Formula	Space group	Method	Remark	Formation energy [eV/atom]
Mg<sub>3</sub>CdHfO<sub>6</sub>	R3m	r2SCAN	-	-2.50
Mg<sub>2</sub>Cd<sub>2</sub>Se<sub>3</sub>Te	C2	PET-MAD-S 1.6+D3(BJ) (machine-learned potential)	-	-1.02
TiGa4	Im-3m	PBEsol	-	0.01
TlNa<sub>2</sub>Bi	Pmmn	PBEsol	-	-0.29
Y<sub>2</sub>ScIrGa<sub>3</sub>Sn<sub>2</sub>	Amm2	LDA	doubtful: it includes the strain energy of another functional's geometry	-0.75
Mo<sub>4</sub>SnSTe<sub>9</sub>	Cm	rVV10	-	-0.16
Au<sub>2</sub>InBi<sub>2</sub>	P6<sub>3</sub>/mmc	PET-OMAD-S (machine-learned potential)	-	-0.05
CdGe<sub>2</sub>ZnO<sub>4</sub>	Imm2	rev-vdW-DF2	-	-1.11
NiCuAl<sub>2</sub>	P4/mmm	PBEsol	-	-0.47
Ba2AlNbO6	Fm-3m	PBEsol	-	-3.11
Rb<sub>3</sub>NaAu<sub>2</sub>Bi<sub>2</sub>	Pm	PBEsol+D3(BJ)	doubtful: it includes the strain energy of another functional's geometry	-0.31
BeZn4Se2Te3	R3m	HSE06	-	-0.66